An In atom (bonded to 6 O; 3.90 Å from the defect) at an O vacancy (charge +2; the missing O was bonded to 1 In and 4 Zn; nearest metals Zn at 2.0 Å, Zn at 2.1 Å, Zn at 2.3 Å, In at 2.4 Å and Zn at 3.0 Å) in amorphous indium zinc oxide with an atomic In:Zn ratio of 1:3 was studied in r²SCAN (remark: such values missed their lab check, which had only other elements; a learned potential made the glass; includes a lasting rearrangement of the glass), where its quadrupole coupling C_Q of ¹¹⁵In equals -137 MHz and its field-gradient asymmetry η equals 0.61.

An In atom (bonded to 5 O; 3.85 Å from the defect) at an O vacancy with one H 2.8 Å away (charge -1; as H on metal; the missing O was bonded to 3 In; the metals nearest to the vacant site are In at 1.5 Å, In at 1.9 Å, In at 2.3 Å, In at 2.8 Å and In at 3.4 Å) in amorphous indium zinc oxide with an atomic In:Zn ratio of 5:1 was studied in HSE06 on r²SCAN geometries (remark: such values missed their lab check, which had only other elements; a learned potential made the glass; metals trap two of the electrons, and in HSE06 such forms are almost never as stable as charge +1), where its quadrupole coupling C_Q of ¹¹⁵In equals 90 MHz.

Within r²SCAN, an In atom (bonded to 6 O; 3.93 Å from the defect) at an O vacancy holding one H (charge -1; as H on metal; the missing O was bonded to 2 In and 2 Zn; nearest metals Zn at 2.0 Å, In at 2.0 Å, Zn at 2.2 Å, In at 2.4 Å and Zn at 3.1 Å) in a-InGaZnO (In:Ga:Zn = 5:1:6) (remark: such values missed their lab check, which had only other elements; a learned potential made the glass; it may ionize in a larger cell; metals trap two of the electrons, and in HSE06 such forms are almost never as stable as charge +1) is found to have a quadrupole coupling C_Q of ¹¹⁵In of 250 MHz and a field-gradient asymmetry η of 0.54.

An In atom (bonded to 6 O; 3.94 Å from the defect) at interstitial H (charge -1; as a hydroxyl; nearest metals In at 2.5 Å, In at 2.6 Å, In at 2.7 Å, In at 2.9 Å and In at 3.0 Å) in In2O3 in the amorphous state was studied in r²SCAN (remark: such values missed their lab check, which had only other elements; a learned potential made the glass; it may ionize in a larger cell; metals trap two of the electrons, and in HSE06 such forms are almost never as stable as charge +1; the sign means little, as η is near 1), where its quadrupole coupling C_Q of ¹¹⁵In equals -140 MHz and its field-gradient asymmetry η equals 0.90.

An In atom (neighbours O at 2.05, 2.17, 2.26 and 2.31 Å; H at 1.75 Å; nearest metal Ga at 2.92 Å; 1.75 Å from the defect) at an O vacancy holding one H (charge -1; as H on metal; the missing O was bonded to 2 In and 1 Ga; nearest metals Zn at 1.6 Å, Ga at 1.7 Å, In at 2.3 Å, In at 2.5 Å and In at 3.7 Å) in a-InGaZnO (In:Ga:Zn = 1:2:1) was studied in HSE06 on r²SCAN geometries (remark: such values missed their lab check, which had only other elements; a learned potential made the glass; metals trap two of the electrons, and in HSE06 such forms are almost never as stable as charge +1), where its quadrupole coupling C_Q of ¹¹⁵In equals -434 MHz and its field-gradient asymmetry η equals 0.70.

An In atom (bonded to 5 O at 2.06 to 2.20 Å) in a-InGaZnO (In:Ga:Zn = 4:1:1) (defect-free, melt-quenched sample 6) was studied in HSE06 on r²SCAN geometries (remark: such values missed their lab check, which had only other elements; a learned potential made the glass; the sign means little, as η is near 1), where its quadrupole coupling C_Q of ¹¹⁵In equals 87 MHz.

Within HSE06 on r²SCAN geometries, an In atom (bonded to 6 O; 2.61 Å from the defect) at interstitial H (charge -1; as a hydroxyl; nearest metals Ga at 2.5 Å, In at 2.6 Å, Ga at 2.8 Å, In at 2.9 Å and Ga at 2.9 Å) in amorphous indium gallium oxide with an atomic In:Ga ratio of 1:2 (remark: such values missed their lab check, which had only other elements; a learned potential made the glass; metals trap two of the electrons, and in HSE06 such forms are almost never as stable as charge +1; includes a lasting rearrangement of the glass; the sign means little, as η is near 1) is found to have a quadrupole coupling C_Q of ¹¹⁵In of -139 MHz.

Within HSE06 on r²SCAN geometries, an In atom (bonded to 5 O; to 6 O without the defect; 3.67 Å from the defect) at an O vacancy holding one H (charge -1; as H on metal; the missing O was bonded to 2 In and 2 Ga; nearest metals In at 1.9 Å, Ga at 2.1 Å, In at 2.2 Å, Ga at 2.3 Å and Ga at 3.4 Å) in amorphous indium gallium oxide with an atomic In:Ga ratio of 2:1 (remark: such values missed their lab check, which had only other elements; a learned potential made the glass; it may ionize in a larger cell; metals trap two of the electrons, and in HSE06 such forms are almost never as stable as charge +1; includes a lasting rearrangement of the glass) is found to have a quadrupole coupling C_Q of ¹¹⁵In of 320 MHz.

An In atom (bonded to 5 O; 3.08 Å from the defect) at interstitial H (charge -1; as a hydroxyl; nearest metals Zn at 2.6 Å, In at 2.6 Å, Ga at 2.6 Å, Zn at 2.6 Å and Ga at 2.7 Å) in amorphous In-Ga-Zn oxide (In:Ga:Zn = 5:1:3) was studied in r²SCAN (remark: such values missed their lab check, which had only other elements; a learned potential made the glass; it may ionize in a larger cell; metals trap two of the electrons, and in HSE06 such forms are almost never as stable as charge +1; includes a lasting rearrangement of the glass), where its quadrupole coupling C_Q of ¹¹⁵In equals -168 MHz and its field-gradient asymmetry η equals 0.63.

An In atom (bonded to 6 O at 2.10 to 2.30 Å) in a-InGaZnO (In:Ga:Zn = 2:1:3) (defect-free, melt-quenched sample 6) was studied in r²SCAN (remark: such values missed their lab check, which had only other elements; a learned potential made the glass), where its quadrupole coupling C_Q of ¹¹⁵In equals -102 MHz and its field-gradient asymmetry η equals 0.45.

Within LAK on r²SCAN geometries, an In atom (bonded to 5 O; 3.89 Å from the defect) at an O vacancy with one H 3.6 Å away (charge -1; as H on metal; the missing O was bonded to 3 In and 1 Zn; the metals nearest to the vacant site are In at 1.7 Å, In at 2.0 Å, In at 2.3 Å, In at 3.5 Å and In at 3.9 Å) in a-InGaZnO (In:Ga:Zn = 10:1:1) (remark: such values missed their lab check, which had only other elements; a learned potential made the glass; it may ionize in a larger cell; metals trap two of the electrons, and in HSE06 such forms are almost never as stable as charge +1; the sign means little, as η is near 1) is found to have a quadrupole coupling C_Q of ¹¹⁵In of 121 MHz.

An In atom (bonded to 5 O at 2.08 to 2.29 Å) in amorphous indium zinc oxide with an atomic In:Zn ratio of 2:1 (defect-free, melt-quenched sample 4) was studied in HSE06 on r²SCAN geometries (remark: such values missed their lab check, which had only other elements; a learned potential made the glass), where its quadrupole coupling C_Q of ¹¹⁵In equals -293 MHz.

Within r²SCAN, an In atom (bonded to 5 O and 1 H; to 6 O without the defect; 1.86 Å from the defect) at an O vacancy holding one H (charge -1; as H on metal; the missing O was bonded to 1 In and 2 Ga; nearest metals Ga at 1.3 Å, Ga at 2.0 Å, In at 2.2 Å, Ga at 3.5 Å and Ga at 3.6 Å) in amorphous In-Ga oxide (In:Ga = 1:5) (remark: such values missed their lab check, which had only other elements; a learned potential made the glass; metals trap two of the electrons, and in HSE06 such forms are almost never as stable as charge +1) is found to have a quadrupole coupling C_Q of ¹¹⁵In of 250 MHz and a field-gradient asymmetry η of 0.73.

An In atom (bonded to 6 O; 3.94 Å from the defect) at an O vacancy with one H 4.2 Å away (charge -1; as H on metal; the missing O was bonded to 2 In and 2 Ga; the metals nearest to the vacant site are In at 1.6 Å, Zn at 1.8 Å, Ga at 1.9 Å, Ga at 3.1 Å and Ga at 3.6 Å) in a-InGaZnO (In:Ga:Zn = 2:3:1) was studied in LAK on r²SCAN geometries (remark: such values missed their lab check, which had only other elements; a learned potential made the glass; it may ionize in a larger cell; metals trap two of the electrons, and in HSE06 such forms are almost never as stable as charge +1), where its quadrupole coupling C_Q of ¹¹⁵In equals 213 MHz.

An In atom (bonded to 5 O and 1 H; to 6 O without the defect; 2.08 Å from the defect) at an O vacancy with one H 3.3 Å away (charge -1; as H on metal; the missing O was bonded to 3 In and 1 Zn; the metals nearest to the vacant site are In at 1.7 Å, In at 2.1 Å, In at 2.5 Å, In at 2.7 Å and Zn at 3.7 Å) in amorphous In-Ga-Zn oxide (In:Ga:Zn = 3:1:2) was studied in LAK on r²SCAN geometries (remark: such values missed their lab check, which had only other elements; a learned potential made the glass; it may ionize in a larger cell; metals trap two of the electrons, and in HSE06 such forms are almost never as stable as charge +1), where its quadrupole coupling C_Q of ¹¹⁵In equals -174 MHz.

An In atom (bonded to 6 O; 3.85 Å from the defect) at interstitial H (charge +1; as a hydroxyl; nearest metals Zn at 2.5 Å, In at 2.6 Å, In at 2.7 Å, Zn at 2.9 Å and In at 3.1 Å) in amorphous In-Ga-Zn oxide (In:Ga:Zn = 2:1:2) was studied in r²SCAN (remark: such values missed their lab check, which had only other elements; a learned potential made the glass), where its quadrupole coupling C_Q of ¹¹⁵In equals -198 MHz and its field-gradient asymmetry η equals 0.73.